DFT results

crystal	symmetry	case	experimental value	functional	remark	result
NaLiSe	F-43m	-	-	GGA-PBEsol	-	calculated smallest direct gap 2.504 eV
ScZrTaO6	P42nm, tetragonal	(001) plane strained biaxially by +1.2%	-	HSE	-	calculated smallest direct gap 5.034 eV; energy relative to the unstrained cell 3.917 meV/atom; mean in-plane stress, positive in tension 4.244 GPa
beta-BaHfP2O8	-	(0001) plane strained biaxially by +1.5%, remaining dimensions unchanged	-	HSE	-	calculated smallest direct gap 6.181 eV
La2Zn2AsSbO2	P4mm	+1.6% biaxial strain in the (001) plane	-	GGA-PBEsol	doubtful: the gap is so narrow that the bands may be crossed or inverted	calculated smallest direct gap 0.036 eV
ZnMoO4	I41/a, tetragonal	-	ZnMoO4 (wolframite, P2/c): band gap 3.22 eV	TM	-	calculated smallest direct gap 1.768 eV
K2LaYO4	P2/m, monoclinic	under +3.38% shear between [010] and [001]	-	HSE	-	calculated smallest direct gap 5.077 eV
BaLi2Te2	I4/mmm, tetragonal	-	-	HSE	-	calculated smallest direct gap 2.046 eV
Al2NP	Pmn21, orthorhombic	(001) plane strained biaxially by +2%	-	HSE	-	calculated smallest direct gap 1.048 eV
Pb2Hg3Te5	I-4m2, tetragonal	same cell size and shape as Cd2Hg3Te5	-	r²SCAN0	-	calculated smallest direct gap 1.775 eV
GeSi2	P-3m1, trigonal	at 1 gigapascals	-	B3PW91	-	calculated smallest direct gap 2.422 eV
KGeTaO5	C2/c, monoclinic	-	-	DSH+SOC	-	calculated smallest direct gap 6.610 eV
Si7Sn	I-42m	-	-	TASK	-	calculated smallest direct gap 1.096 eV
wolframite-type ScTaO4	-	-	-	GLLB-SC	-	calculated smallest direct gap 6.985 eV
NaAuO2	C2/m, monoclinic	-	-	optB86b-vdW	-	calculated smallest direct gap 1.514 eV
ordered RuGe0.25Si0.75	R3, rhombohedral	at 4 gigapascals	-	r²SCAN	-	calculated smallest direct gap 0.375 eV
Ruddlesden-Popper Ba2ZrO4	-	-	-	GW (G0W0 from r²SCAN)	-	calculated smallest direct gap 5.023 eV
In2Ga3Al2P7	R3m	on the lattice of In2Ga3Al2As7	-	HISS	-	calculated smallest direct gap 1.673 eV
Ga2Al2PAs3	Fmm2, orthorhombic	(001) plane strained biaxially by -1.5%	-	HSE	-	calculated smallest direct gap 2.157 eV
Al2PAs	Pmc21	+1.5% uniaxial strain along [100], other dimensions held	-	DSH	-	calculated smallest direct gap 2.477 eV
wurtzite BeTe	-	-	BeTe (zinc blende, F-43m): smallest direct gap 4.1 eV (300 K, optical reflection)	HSE	-	calculated smallest direct gap 3.541 eV
In4BAs2PSb2	Cm, monoclinic	-	-	HSE	-	calculated smallest direct gap 0.389 eV
HfSi2GeO8	Cmm2, orthorhombic	at 1.5 gigapascals	-	DD-r²SCANH	-	calculated smallest direct gap 5.977 eV
CsKNaSb	P-3m1	-4.5% uniaxial strain along [11-20]	-	HSE	-	calculated smallest direct gap 0.892 eV; energy relative to the unstrained cell 6.908 meV/atom; uniaxial stress, positive in tension -1.190 GPa
Al2PBi	I-42d, tetragonal	-	-	HSE	-	calculated smallest direct gap 1.473 eV
MgCd2Zn2O5	R3m, rhombohedral	(10-10) plane strained biaxially by -2%	-	HISS	-	calculated smallest direct gap 2.609 eV; energy relative to the unstrained cell 6.348 meV/atom; mean in-plane stress, positive in tension -3.775 GPa
GaAlN2	P-4m2	+1.6% biaxial strain in the (001) plane	-	GW (G0W0 from r²SCAN)	doubtful: the differences between the cells may be largely numerical noise or rounding	calculated smallest direct gap 4.218 eV
PtSnSeS2	C2/m, monoclinic	-	-	rVV10	-	calculated smallest direct gap 0.830 eV
rock-salt CaO	Fm-3m, cubic	under +1.5% shear between [110] and [001]	unstrained CaO (NaCl type, Fm-3m): smallest direct gap 6.88 eV (single crystal, 2 K, direct gap at X point)	DFT-LDA	-	calculated smallest direct gap 3.830 eV
Sb2Te5	Fdd2	-	-	HSE	-	calculated smallest direct gap 1.816 eV
ordered In0.8Al0.2As	R3m, rhombohedral	same cell size and shape as In4AlP5	-	GW (G0W0 from r²SCAN)	-	calculated smallest direct gap 1.421 eV
AtCl3	Cmc21	+5.4% shear strain between [100] and [001]	-	r²SCAN+D3(BJ)	-	calculated smallest direct gap 1.566 eV
ordered Sc0.5In0.5N	P4/nmm, tetragonal	-	-	HSE	-	calculated smallest direct gap 1.716 eV